formula  space group  case  theory  remark  ionization energy [eV]
BiSbTe2Se  -  two-dimensional structure  HSE06@PBE  doubtful  5.46
AgGaNBr  #160  (11-20) facet, 10.0 Å thick film  r2SCAN meta-GGA  -  6.38
ScInGaN3  #156  (11-20) facet, 9.5 Å thick film  GGA-PBEsol  -  4.51
Mg4ZnO5  Immm  (010) surface, 6.3 Å film  DFT-LDA  -  5.20